Simulation summary

Y3GeN2 (P63/mmc) | r2SCAN | real dielectric function ε1(633 nm): -2.6 | ε″(633 nm): 12
Zr2Nb3W (R-3m) | r2SCAN | real dielectric function ε1(633 nm): 3.3 | ε″(633 nm): 34
Fe2RuZnN (P4/mmm) | r2SCAN | real dielectric function ε1(633 nm): 0.58 | ε″(633 nm): 21
Y6Ag5Au (Cmmm) | r2SCAN | real dielectric function ε1(633 nm): -3.8 | ε″(633 nm): 6.1
Ni2IrInB (P4/mmm) | r2SCAN | real dielectric function ε1(633 nm): -1.9 | ε″(633 nm): 19
Zr2InGa2 (P4/mbm) | r2SCAN | real dielectric function ε1(633 nm): 7.4 | ε″(633 nm): 21
PrMo6Se8 Chevrel phase | r2SCAN | real dielectric function ε1(633 nm): 18 | ε″(633 nm): 11
Ba2RhAg (R3m) | r²SCAN+rVV10 | real dielectric function ε1(633 nm): 2.7 | ε″(633 nm): 13
ThGe2 (Cmcm) | r2SCAN | real dielectric function ε1(633 nm): 2.5 | ε″(633 nm): 19
AgBiO(AsO4) (C2/c) | r2SCAN | real dielectric function ε1(633 nm): 2.7 | ε″(633 nm): 1.2
Ba3Bi2MgO9 (P-3m1) | r2SCAN | real dielectric function ε1(633 nm): 4.9 | ε″(633 nm): 1.8
Au6ZnSb (C2/m) | r2SCAN | real dielectric function ε1(633 nm): -15 | ε″(633 nm): 18
Ga4BiSb2Te (I-42m) | r²SCAN+rVV10 | real dielectric function ε1(633 nm): 13 | ε″(633 nm): 5.7
PdPt4Cu (P4/mmm) | r2SCAN | real dielectric function ε1(633 nm): -21 | ε″(633 nm): 20
Ca2MgPt4Sb3 (P-4m2) | r2SCAN | real dielectric function ε1(633 nm): -3.2 | ε″(633 nm): 9.9
Nb6RuZn (Pm-3) | r2SCAN | real dielectric function ε1(633 nm): -14 | ε″(633 nm): 35
NbVW6 (Cmmm) | r2SCAN | real dielectric function ε1(633 nm): -2.4 | ε″(633 nm): 25
Sr2Ir2Si (C2/c) | r2SCAN | real dielectric function ε1(633 nm): 4.1 | ε″(633 nm): 15
La2Ni3Zn2 (C2/m) | r2SCAN | real dielectric function ε1(633 nm): -2.3 | ε″(633 nm): 22
C15 EuPd2 | r2SCAN | real dielectric function ε1(633 nm): 0.11 | ε″(633 nm): 21
Fe3B (Cmcm) | r2SCAN | real dielectric function ε1(633 nm): -1.2 | ε″(633 nm): 22
NbNi15Ge4 (P4/mmm) | r2SCAN | real dielectric function ε1(633 nm): -12 | ε″(633 nm): 28
CuZn6Al2 (C2/m) | r2SCAN | real dielectric function ε1(633 nm): -21 | ε″(633 nm): 39
Ni3Pd (I4/mmm) | r2SCAN | real dielectric function ε1(633 nm): -16 | ε″(633 nm): 23
Sc6Rh5In (Immm) | r2SCAN | real dielectric function ε1(633 nm): -3.4 | ε″(633 nm): 7.7
Rh3IrZn4 (P4/mmm) | r2SCAN | real dielectric function ε1(633 nm): -1.5 | ε″(633 nm): 8.6
Gd3NiSi2 (Pnma) | r2SCAN | real dielectric function ε1(633 nm): 4.4 | ε″(633 nm): 17
RhIr2Pt2 (C2/m) | r2SCAN | real dielectric function ε1(633 nm): -29 | ε″(633 nm): 32
CaMg2Zn3 (P63/mmc) | r2SCAN | real dielectric function ε1(633 nm): -24 | ε″(633 nm): 21
IrPtB (P21/m) | r2SCAN | real dielectric function ε1(633 nm): -11 | ε″(633 nm): 18
Sr5Rh3 (P63/mcm) | r2SCAN | real dielectric function ε1(633 nm): -0.54 | ε″(633 nm): 13
ScFe4B2 (Cmmm) | r2SCAN | real dielectric function ε1(633 nm): -2.8 | ε″(633 nm): 19